compound & space group & system & functional & remark & magnetic moment [μ_B/atom] \\
\hline
Eu3 Fe1 O1 & Pm$\bar{3}$m & - & WC & - & 4.5 \\
Fe3PtNi4 & P4/mmm & - & DFT-LDA & - & 1.3 \\
Ba1 Hf1 O6 Ti2 & R32 & 6 GPa & GGA-PBE & - & 0.2 \\
Fe1 In1 O6 Sr3 & R$\bar{3}$c & - & PBE+U & - & 0.0 \\
Li3SbNi2O6 & C2/c & - & GGA-PBE & - & 0.3 \\
As1 Au2 Ga1 Gd2 & P$\bar{6}$m2 & - & r²SCAN & - & 2.4 \\
Cu2 Ni1 S8 Ti3 & R$\bar{3}$m & (0001) biaxial strain, ε = +0.8% & GGA-PBE & - & 0.1 \\
Co8 Mo1 Nb1 Ta2 & P3m1 & (0001) biaxial strain, ε = +2.4% & PW91 & - & 0.5 \\
SrCaRuO4 & I4mm & - & GGA-PBE & doubtful & 0.0 \\
siderite (FeCO3) & R-3c & -1.6% biaxial strain in the (0001) plane & DFT-LDA & - & 0.8 \\
Mo1 S8 V2 W1 & P$\bar{6}$m2 & (0001) biaxial strain, ε$_{∥}$ = +1.5%, ε$_{⊥}$ = 0 & RPBE & - & 0.1 \\
Mo2 S6 V1 & - & two-dimensional crystal & revPBE & - & 0.0 \\